DFT results

Within Hartree-Fock, Ga4P2AsSb (space group No. 6) is found to have a calculated largest spacing between adjacent energy levels near the Fermi level of 6.486 eV and a calculated occupied-unoccupied gap of 6.486 eV. The (100) surface of Cs2TeCl4Br2 (space group I4/mmm) (7.5 Å film) was studied in r2SCAN, where its conduction band minimum below the vacuum level equals 3.72 eV. The neutral nickel self-interstitial in NiNbGe2 (space group No. 129) (32-atom supercell, elemental reference states) was studied in PBEsol, where its E_f equals 0.77 eV. Within HSE06, the (001) facet of Rh5Pt4 (space group No. 139) (slab thickness = 5.8 Å) (remark: doubtful) is found to have a D(E) averaged from about 0.2 eV below to about 0.2 eV above EF of 0.987 states/eV per atom. The (0001) facet of TaRu3 (space group No. 194) (slab thickness = 6.5 Å) was studied in r2SCAN, where its D(E) averaged from about 0.2 eV below to about 0.2 eV above EF equals 1.096 states/eV per atom. Within LDA, the (11-20) facet of CsRbO (space group No. 160) (slab thickness = 10.3 Å) is found to have a calculated smallest valence-to-conduction band gap at the same k-point of 0.607 eV. Within r2SCAN-L, selenium incorporated on the sulfur sublattice in Sc2SbS (space group No. 166) (site fraction 1/7) (remark: doubtful: it includes the strain energy of another functional's geometry) is found to have an energy of substitution of 0.50 eV. Within PBEsol, the (110) facet of CsUAuTe3 (space group No. 63) (slab thickness = 8.4 Å) is found to have a D(E) averaged from about 0.2 eV below to about 0.2 eV above EF of 1.042 states/eV per atom, a spin polarization around the Fermi energy of 100 % and a largest atomic spin magnetic moment of 2.015 μB. A neutral oxygen monovacancy in AmOCl (space group No. 129) (24-atom supercell, elemental reference states) was studied in HSE06 (remark: doubtful: it includes the strain energy of another functional's geometry), where its E_f equals 5.25 eV. Niobium incorporated on the aluminum sublattice in PdAl (space group No. 198) (site fraction 1/16) was studied in r2SCAN, where its lattice parameter a equals 4.887 Å, its average bond length at the dopant site (7 nearest neighbors) equals 2.664 Å and its per-atom volume change ΔV/V0 equals 1.414 %. Within LDA, oxygen incorporated on the nitrogen sublattice in V3Ga2N (space group No. 213) (site fraction 1/4) is found to have a D(E) averaged from about 0.4 eV below to about 0.4 eV above EF of 0.715 states/eV per atom. Tungsten incorporated on the titanium sublattice (site 1 of 2) in γ-Ti3O5 (W doping level: 16.7%) was studied in PBEsol+DMFT, where its maximum long-time d-shell magnetic moment in the paramagnetic phase equals 0.110 μB and its instantaneous d-shell moment (maximum over sites) equals 1.367 μB.